crystal; space group; case; functional; remark; result
MoO12W4; #139; -; PBEsol+DMFT; -; "maximum dynamically screened moment of a d shell in the paramagnetic state 1.423 μ_B; largest instantaneous d-shell magnetic moment 1.885 μ_B"
Co7Nb; #225; -; PBEsol+DMFT; -; "maximum dynamically screened moment of a d shell in the paramagnetic state 0.657 μ_B; largest instantaneous d-shell magnetic moment 1.728 μ_B"
Hg5Mn2; -; (100) thin film, thickness ≈ 10 Å; PBEsol+DMFT; -; "maximum dynamically screened moment of a d shell in the paramagnetic state 3.732 μ_B; largest instantaneous d-shell magnetic moment 3.800 μ_B"
Al2NbO8Ta; #8; -; PBEsol+DMFT; -; "maximum dynamically screened moment of a d shell in the paramagnetic state 0.000 μ_B; largest instantaneous d-shell magnetic moment 1.371 μ_B"
Co2Pt; -; (001) thin film, approximately 11 Å thick, with Rh on the outermost Co sites; PBEsol+DMFT; -; "maximum dynamically screened moment of a d shell in the paramagnetic state 1.054 μ_B; largest instantaneous d-shell magnetic moment 1.722 μ_B; quasiparticle mass enhancement 1/Z 2.310"
Al5Fe4Ga; #123; (110) facet, 8.2 Å thin film; PBEsol+DMFT; -; "maximum dynamically screened moment of a d shell in the paramagnetic state 1.729 μ_B; largest instantaneous d-shell magnetic moment 2.214 μ_B; quasiparticle mass enhancement 1/Z 2.825"
AlO3V; #11; (100) facet, 9.8 Å thin film; PBEsol+DMFT; not the ground state; "maximum dynamically screened moment of a d shell in the paramagnetic state 1.965 μ_B; largest instantaneous d-shell magnetic moment 2.197 μ_B"
L12 MnNi3; Pm-3m; Mo substituting for Ni, 8.33% Mo; PBEsol+DMFT; -; "maximum dynamically screened moment of a d shell in the paramagnetic state 3.225 μ_B; largest instantaneous d-shell magnetic moment 3.461 μ_B"
RhZnSn; F-43m; neutral Rh-on-Zn antisite, 24-atom cell; PBEsol+DMFT; -; "maximum dynamically screened moment of a d shell in the paramagnetic state 0.118 μ_B; largest instantaneous d-shell magnetic moment 1.234 μ_B"
N4V3W3; #99; neutral W vacancy (site 3 of 3), 40 atoms/cell; PBEsol+DMFT; -; "maximum dynamically screened moment of a d shell in the paramagnetic state 0.262 μ_B; largest instantaneous d-shell magnetic moment 1.770 μ_B"
Co2Ni2Pt; #12; (001) facet, 12.1 Å thin film; PBEsol+DMFT; -; "maximum dynamically screened moment of a d shell in the paramagnetic state 1.850 μ_B; largest instantaneous d-shell magnetic moment 1.968 μ_B"
KNaO6Ru2; #15; Cs at the K position, sublattice concentration 1/4; PBEsol+DMFT; not the ground state; "maximum dynamically screened moment of a d shell in the paramagnetic state 0.721 μ_B; largest instantaneous d-shell magnetic moment 1.573 μ_B"